Q: What does rev-vdW-DF2 give for the reaction HCl* + O* → OH* + Cl* on Ir(111)?
A: The Cl-H distance in the transition state (breaking bond) is 1.38 Å, the H-O distance in the transition state (forming bond) is 1.60 Å, the magnitude of the transition state's imaginary frequency (rigid slab) is 203 cm-1, the net Bader charge on the adsorbate in the transition state is -0.73 e and the zero-point correction to the forward barrier is -0.01 eV.

Q: What does rev-vdW-DF2 give for the reaction HCl* + O* → OH* + Cl* on Ni/Si-terminated NiSi(010) (axes b < a < c)?
A: The Cl-H distance in the transition state (breaking bond) is 1.42 Å, the H-O distance in the transition state (forming bond) is 1.46 Å, the magnitude of the transition state's imaginary frequency (rigid slab) is 160 cm-1, the net Bader charge on the adsorbate in the transition state is -1.55 e and the zero-point correction to the forward barrier is 0.00 eV.